## tetragonal Al4CuAg3La2 (P-4m2)
HSE12s results
bulk modulus B: 77 GPa

## orthorhombic CuPt6Co4Fe (Pmm2)
MACE-MPA-0 (machine-learned potential) results
formation energy from the elements: -0.12 eV/atom

## monoclinic ordered Cd0.8Hg0.2S0.6Te0.4 (Cm)
PBEsol results
Voigt–Reuss–Hill shear modulus: 15.75 GPa
modulus of elasticity (Hill average): 42.87 GPa
Poisson's ratio from the Hill-averaged bulk and shear moduli: 0.361
polycrystalline longitudinal sound velocity: 3.498 km/s
polycrystalline transverse sound velocity: 1.633 km/s
Debye temperature from elastic constants: 179.9 K

## hexagonal Ca3AsP2 (P-62m)
HSE06 results
theoretical max. energy gap near EF: 0.930 eV
theoretical energy of the lowest unoccupied state relative to the highest occupied state: 0.930 eV

## monoclinic Y2SrTe4 (P2/m), neutral vacant Y site (site 1 of 2), 28-atom supercell
DSH results
theoretical max. energy gap near EF: 0.679 eV
theoretical energy of the lowest unoccupied state relative to the highest occupied state: 0.000 eV

## PbFCl-type BaFI, neutral vacant I site, pure-element reservoirs, 24-atom supercell
SevenNet-l3i5+D3(BJ) (machine-learned potential) results
formation enthalpy: 2.40 eV

## monoclinic CdFrI3 (C2/m)
r2SCAN results
theoretical Eg (direct): 3.252 eV

## Fe2CuAl3 (P4/mmm), (110) surface, 6.1 Å film
PBEsol results
specific surface energy: 2.04 J m-2

## monoclinic Mo5VTa6C2N6 (Cm), two solute atoms far from each other
PBEsol results
density of electronic states g(E) within roughly 0.4 eV on either side of the Fermi level: 0.444 states/eV per atom

## tetragonal Al5IrFe4 (P4/mmm), (110) slab, thickness t = 4.1 Å
PBEsol+DMFT results
long-time d-shell moment in the paramagnet (maximum over sites): 1.775 μB
largest equal-time local magnetic moment of any d shell: 2.272 μB
m*/m_band: 3.829

## Sn2Si5 (C2/m), P substituting for Si (site 2 of 5), 1 in 30
LDA results
remark: doubtful: it includes the strain energy of another functional's geometry
substitution energy: 0.38 eV

## trigonal In3Co2 (P-3m1)
PET-OMat-S (machine-learned potential) results
remark: without LO-TO splitting
highest phonon wavenumber at q = 0 (without LO–TO splitting): 216 cm-1

## rhombohedral PbMgS2 (R-3m)
PET-OMat-S (machine-learned potential) results
remark: without LO-TO splitting
highest phonon wavenumber at q = 0 (without LO–TO splitting): 259 cm-1

## tetragonal Nb2ZrN (P4/nmm), (100) slab, thickness t = 6.6 Å
HSE06 results
remark: doubtful: it includes the strain energy of another functional's geometry
specific surface energy: 2.53 J m-2

## orthorhombic Sr4O2TeSe (Amm2)
r2SCAN results
formation energy from the elements: -2.49 eV/atom

## tetragonal AlCu2BS4 (I-4), (100) slab, thickness t = 7.6 Å
PET-MAD-S 1.6 (machine-learned potential) results
specific surface energy: 1.19 J m-2